## decomposition of adsorbed SiI2N(C(CH3)(NCH3))(CH3) to adsorbed SiIN(C(CH3)(NCH3))(CH3) and adsorbed I over the Co/Si-terminated (110) surface of CoSi2
rev-vdW-DF2 results
Si-I distance in the transition state (breaking bond): 3.40 Å
magnitude of the transition state's imaginary frequency (rigid slab): 28 cm-1
net Bader charge on the adsorbate in the transition state: -0.41 e
zero-point correction to the forward barrier: -0.01 eV

## SiI* → I* + Si* on the Si-terminated HfSi(210) surface (b < c < a setting)
rev-vdW-DF2 results
Si-I distance in the transition state (breaking bond): 3.13 Å
magnitude of the transition state's imaginary frequency (rigid slab): 24 cm-1
net Bader charge on the adsorbate in the transition state: -0.74 e
zero-point correction to the forward barrier: -0.01 eV

## surface reaction SiIN(CH3)2_ads → SiN(CH3)2_ads + I_ads on tetragonal MoSi2(110) terminated by both Mo and Si atoms
rev-vdW-DF2 results
remark: the saddle has no imaginary mode on a rigid slab
Si-I distance in the transition state (breaking bond): 3.19 Å
net Bader charge on the adsorbate in the transition state: -0.33 e
zero-point correction to the forward barrier: -0.03 eV